Simulation summary

gas-phase dissociative ionization e⁻ + TiCl3(dmae) → TiCl3 + dmae⁺ (rearranged) + 2 e⁻, dmae: 2-dimethylaminoethoxo | PBE0-D3(BJ)//ωB97X-D3(BJ) (remark: not checked against measurements) | thermochemical threshold energy at 0 K 9.07 eV
SiH2I2* dissociation to SiH2I* + I* on the Co/Si termination of CoSi(100), EtCp-precovered at 1.9 nm⁻², surface cell area 1.56 nm² | optB88-vdW//rev-vdW-DF2 (remark: not checked against measurements; it may split as it lands) | reaction energy (each species adsorbed separately) -0.71 eV
adlayer of Me-amd on Al/Cu-terminated η2-CuAl(001) (axes b < c < a), 1.48 nm² cell, Me-amd: N,N'-dimethylacetamidinate | rev-vdW-DF2 (remark: a forced packing, past saturation) | work function (4.1 per nm²) 1.83 eV | mean Bader charge per adsorbate (4.1 per nm²) -0.99 e
third transition state in the aqueous cleavage of the Si-Si bond of SiH2(NH2)-SiH3 (a cluster model of silicon-rich nitride) by F⁻, 3 further explicit waters, etchant at 1 mol/L, associative path; at this point: Si-O forms | B3LYP-D4/C-PCM | Si-Si distance (bond to the leaving group) 2.357 Å | magnitude of the imaginary frequency 149 cm-1 | Si-O distance (forming bond) 2.459 Å | angle between the forming bond and the bond to the leaving group 77 degrees
abstraction Sn(CH3)4(g) + CF3(g) → Sn(CH2)(CH3)3(g) + CHF3(g) | PBE0-D3(BJ)//ωB97X-D3(BJ) (remark: the same calculation in ωB97M-V missed its lab check on activation energies) | activation enthalpy at 298 K (from separated reactants, doublet path) 25.2 kJ/mol
clean Ta(110), ordered monolayer of the carboxylic acid C13H10O2 (R-COOH → RCOO* + ½ H2, R = biphenyl-4-yl), molecules packed at 3.72 per nm², 2 to a cell | rev-vdW-DF2 (remark: not checked against measurements; a carboxylate has bent over, and binds through its carbon too) | reaction energy per molecule (from the uncoated surface and the gas, negative if favourable) -4.01 eV | reaction energy per area (from the uncoated surface and the gas, negative if favourable) -14.9 eV/nm²
amorphous In-Zn-O with In:Zn = 1:3, O atom (bonded to 2 In and 2 Zn; 3.81 Å from the defect) at an O vacancy with one H 2.1 Å away (charge -1; as H on metal; the missing O was bonded to 2 In and 2 Zn; the metals nearest to the vacant site are Zn at 1.7 Å, In at 2.0 Å, Zn at 2.3 Å, In at 2.6 Å and Zn at 2.6 Å) | LAK on r2SCAN geometries (remark: such values missed their lab check; a learned potential made the glass; it may ionize in a larger cell; metals trap two of the electrons, and in HSE06 such forms are almost never as stable as charge +1) | quadrupole coupling C_Q of ¹⁷O 1.91 MHz
h-BN in P63/mmc, C on N's site next to Si on B's site, at the measured lattice, charge +1, spin 1/2, about Cs symmetry, nucleus: Si with 3 N at 1.67 to 1.94 Å and 1 C at 1.74 Å, part of the defect, 1.74 Å from the atom with the most spin | PBEsol on HSE06 geometries | net spin on the atom (in its Voronoi cell) 0.024 electrons
Ru(C2H5)Cl(CO)3 adsorbed on Al/Ru-terminated RuAl(110) | optB88-vdW//rev-vdW-DF2 (remark: the same calculation in rev-vdW-DF2 missed its lab check; a ligand is bound by another atom than usual) | formation energy (against Ru(s), CH4(g), H2O(g), HCl(g) and H2(g)) 2.68 eV
Al,V-codoped polar orthorhombic HfO2 (Pca2₁) with 9.38% Al and 9.38% V on the cation sites, fully relaxed Hf26Al3V3O64 supercell, one special quasi-random structure | PBEsol (remark: not checked against measurements) | mean optical permittivity 5.41
N2 on Ru(0001) with 9.8 preadsorbed O atoms per nm², surface cell area 1.02 nm² | rev-vdW-DF2 | net Bader charge on the adsorbate -0.11 e | work function change on adsorption -0.10 eV | highest harmonic wavenumber of the adsorbate 2196 cm-1
a free-standing (100) film of 8 cation layers cut from tetragonal (P42/nmc) HfO2, indexed on a 3.6 × 3.6 × 5.2 Å cell, 2×1 cell, bare | r2SCAN+rVV10 (remark: not checked against measurements; it may have no barrier to the lower form; only metastable; the k-mesh can miss a band edge) | ionisation energy (face with the higher vacuum level) 6.76 eV | ionisation energy (face with the lower vacuum level) 5.16 eV | electron affinity (face with the higher vacuum level) 3.92 eV | electron affinity (face with the lower vacuum level) 2.32 eV | computed band gap (counting any surface states) 2.84 eV
amorphous Ga-Zn-O with Ga:Zn = 1:5, O atom (bonded to 4 Zn; 2.97 Å from the defect) at an O vacancy (charge +2; the missing O was bonded to 5 Zn; nearest metals Zn at 2.3 Å, Zn at 2.3 Å, Zn at 2.4 Å, Zn at 2.6 Å and Zn at 2.7 Å) | HSE06 on r2SCAN geometries (remark: such values missed their lab check; a learned potential made the glass; includes a lasting rearrangement of the glass) | quadrupole coupling C_Q of ¹⁷O 2.85 MHz
trigonal Pt-Al compound Pt2Al3 in P-3m1, #164, free-standing (01-12) slab, 0.42 nm thick,, 6-atomic-layer-thick film | PBEsol on rescaled r2SCAN geometries (remark: this method missed its lab check on elements' work functions) | work function 4.67 eV
surface step AlH(CH3)2(ads) → AlH(CH3)(ads) + CH3(ads) on Al/Ir-terminated IrAl(110) with a preadsorbed Cl coverage of 7.8 nm⁻², surface cell area 1.02 nm² | r2SCAN+rVV10//rev-vdW-DF2 (remark: the same calculation in rev-vdW-DF2 missed its lab check on clean surfaces' barriers; the saddle has no imaginary mode on a rigid slab; the surface itself rearranges; the layer rearranges into a higher form than its reference, and a lower one may exist; the barrier may be too low, as DFT didn't follow the whole path; any barrier to entering the layer is left out) | energy of the transition state relative to the gas-phase reactant -1.51 eV
gas-phase dissociation SbH(tBu)2 → SbH(tBu) + tBu | r2SCAN-D4//ωB97X-D3(BJ) (remark: not checked against measurements) | bond dissociation energy at 0 K 1.72 eV